| compound | symmetry | functional | atomic volume [Å3/atom] |
|---|---|---|---|
| CdAsO2F | P1 | HSE06+D3 | 14.7 |
| LaFeTeO6 | P-31c, No. 163 | hybrid DFT (HSE06) | 13.5 |